Computed values

LaYMo2N6 (No. 6), +2.4% axial strain in the [001] direction by DFT (PBEsol) => calculated band gap Eg 1.12 eV
MgZn4O5 (No. 139), +0.75% equibiaxial strain in (100) by GW (G₀W₀@r2SCAN) => calculated band gap Eg 3.13 eV [experiment: Zn0.8Mg0.2O (alloy, wurtzite, P63mc): optical gap = 3.75 eV (film, 300 K, nominal composition, Mg fraction 0.1725 by EDX, Tauc plot of absorption)]
Pb3Ga3Ge2SbO14 (No. 150) by DD-r2SCANH+SOC => calculated band gap Eg 4.55 eV
Cd2HfSnO6 (No. 146), (0001) biaxial strain, ε∥ = +3%, ε⊥ = 0 by LC-ωPBE => calculated band gap Eg 8.60 eV
Cs2CaCl2I2 (No. 139) by B3PW91 => calculated band gap Eg 5.82 eV
NaCu2PSe4 (No. 121) by hybrid DFT (HSE06) => calculated band gap Eg 2.01 eV
BeHgSi2P4 (I-4) by DFT (LDA) => calculated band gap Eg 1.14 eV
HfZrTiMnAl3 (P3m1) by hybrid DFT (HSE06) (remark: doubtful) => calculated band gap Eg 0.00 eV
SrZrO3 (R-3c) by hybrid DFT (HSE06) => calculated band gap Eg 5.28 eV
2H-ScCuO2 by mBEEF => calculated band gap Eg 2.71 eV [experiment: ScCuO2 (phase not stated): band gap = 3.5 eV]
CuBiOTe (No. 129), +1.5% axial strain in the [100] direction by r2SCAN+SOC => calculated band gap Eg 0.00 eV [experiment: unstrained CuBiOTe (P4/nmm): band gap = 0.4 eV (approximate value)]
boron monoselenide (No. 164) by evGW0@r2SCAN => calculated band gap Eg 3.13 eV